Calculated properties

slab model of the orthorhombic Pca21 HfO2 (001) surface (free-standing, 6 cation layers), polar axis c, 1×2 cell, with 2 × (OH⁻ added on the positive face and H⁺ added on the negative face), doped with 1 Ta for Hf and 1 N for O per 52 Å² cell, dopants in the outermost cation layer at the polarization's negative face by r2SCAN+rVV10 (remark: this method missed its lab check; includes a lasting rearrangement of the host) => segregation energy from the film's middle (negative if favorable) -1.125 eV per Ta